Calculated properties

| Crystal | Symmetry | Case | Theory | Result |
|---|---|---|---|---|
| monoclinic Co4 Ir1 Si10 | C2/m, No. 12 | - | PBE | ⟨d⟩ from the Ir site to its 8 NNs 2.465 Å |
| trigonal Mg1 S1 Te5 Zn5 | P3m1, No. 156 | fixed CdZn5STe5 cell | r2SCAN | polycrystalline shear modulus in the Voigt-Reuss-Hill approximation 21.50 GPa; Young's modulus (Voigt–Reuss–Hill average) 56.06 GPa; stiffness matrix element C11 76.90 GPa; stiffness matrix element C12 34.91 GPa; stiffness matrix element C13 26.70 GPa |